Task: estimate the r²SCAN+rVV10 result for AgLa4O7 (C2/m).
Answer: crystal elongation from the Wulff construction 1.01, degree of flatness of the equilibrium particle shape 1.155, relative area of the most exposed facet family in the Wulff construction 47 %, surface energy weighted by Wulff facet area fractions 1.02 J m⁻², formation energy E_f of 5 nm NPs -3.035 eV per atom and equilibrium morphology sphericity 0.88